B3LYP-D4/C-PCM gives the first transition state in the aqueous oxidation of the Si-Sb bond of SiF3-SbH2 (a cluster model of antimony-doped silicon) by peracetic acid (3 further explicit waters, etchant at 1 mol/L, multistep oxidation; at this point: Si-O forms and H transfer) a d(Si–Sb) for the bond to the leaving group of 2.585 Å, an imaginary frequency (absolute value) of 290 cm^-1, an internuclear distance of the nascent Si–O bond of 2.086 Å and a bond angle between the attacking and departing groups of 89 deg.